CdSb-type ZnSb (010) (3.9 Å thick film) was studied in LDA, where its γ_surf equals 0.57 J/m².